PtIn2(111) [Fm-3m] on top of Si(111) [Fd-3m] by r2SCAN+rVV10 → shortest distance across 2.43 Å, interface dipole -0.760 eV